| Compound | Symmetry | System | Functional | G-modulus [GPa] | Young modulus [GPa] |
|---|---|---|---|---|---|
| CsRb<sub>2</sub>TlSe<sub>2</sub> (cesium rubidium thallium selenide) | P2<sub>1</sub>/m | - | r2SCAN+rVV10 | 6 | 17 |
| intermetallic V<sub>2</sub>Re<sub>3</sub>Ru<sub>2</sub>Al<sub>3</sub> | P4mm | no spin | r2SCAN | 137 | 347 |
| GePW | C2/m | - | r2SCAN | 123.9 | 303 |
| BN<sub>4</sub>NiSc<sub>4</sub> | P4/nmm | - | r2SCAN | 146 | 356 |
| W<sub>2</sub>Ir<sub>3</sub>B<sub>5</sub> (tungsten iridium boride) | Imm2 | - | r2SCAN | 196.7 | 491 |
| Ba<sub>2</sub>Ag<sub>5</sub>BiTe<sub>6</sub> (barium silver bismuth telluride) | C2/m | - | r2SCAN+rVV10 | 16 | 43 |
| NdRu2B2 | Fddd | - | PBE | 56 | 152 |
| Ca<sub>3</sub>Ni<sub>2</sub>Be<sub>2</sub>P<sub>4</sub> (calcium nickel beryllium phosphide) | P-3m1 | - | r2SCAN | 54.8 | 137 |
| gamma2′-AuCd | - | - | r2SCAN | 18 | 51 |
| CaGd<sub>2</sub>N<sub>2</sub> (calcium gadolinium nitride) | P4/nmm | - | r2SCAN | 58 | 139 |
| Au<sub>2</sub>CClCs<sub>4</sub>N | Cm | - | r2SCAN+rVV10 | 9 | 24 |
| intermetallic CaMgAu | Pnma | - | PBE | 20 | 53 |
| La<sub>3</sub>Ti<sub>2</sub>N<sub>6</sub> (lanthanum titanium nitride) | I4/mmm | - | PBE | 72 | 187 |
| BiAlO<sub>4</sub> (bismuth aluminum oxide) | I4<sub>1</sub>md | - | r2SCAN | 90 | 230 |
| ZrPdP (zirconium palladium phosphide) | Pnma | - | r2SCAN | 73 | 192 |
| ZrCoB<sub>4</sub> (zirconium cobalt boride) | Cmmm | no spin | r2SCAN | 185 | 450 |
| intermetallic Zr<sub>3</sub>Bi | I-4 | - | PBE | 36 | 97 |
| CrCoPt2 | P4/mmm | - | r2SCAN | 111 | 282 |
| CoO<sub>2</sub> (cobalt oxide) | Pnnm | - | r2SCAN+U | 152 | 378 |
| CrReO4F2 | P1 | - | r2SCAN+U | 55.9 | 115 |
| Rb<sub>2</sub>NaMn<sub>3</sub>F<sub>12</sub> (rubidium sodium manganese fluoride) | P-1 | - | r2SCAN+U | 20 | 50 |
| hexagonal Sc3In | P63/mmc | - | PBE | 39 | 97 |
| W<sub>5</sub>Ge<sub>3</sub> (tungsten germanide) | I4/mcm | - | r2SCAN | 97 | 257 |
| LuAgS<sub>2</sub> (lutetium silver sulfide) | I4<sub>1</sub>md | - | r2SCAN | 28 | 74 |